Within DFT (r2SCAN), magnesium-site gold in periclase (MgO) (6.25% Au) is found to have a net spin magnetization integrated over the cell of 1 μ_B and a largest local magnetic moment (spin contribution) of 0.499 μ_B.

Within MACE-MPA-0 (machine-learned potential), a neutral Ge-on-Cr antisite in a sheet of GeCr2SiSe6 (30-atom cell, from the pure elements) is found to have a defect formation enthalpy ΔH<sub>f</sub> of 0.9 eV.

Within PET-OMat-S (machine-learned potential), the (11-20) surface of In<sub>4</sub>NPAs<sub>2</sub> [R3m] (6.1 Å film) is found to have a surface energy per unit area of 0.4 J/m2.

NbNiSi [F-43m] was studied in DFT (LDA), where its calculated energy gap equals 0.0 eV.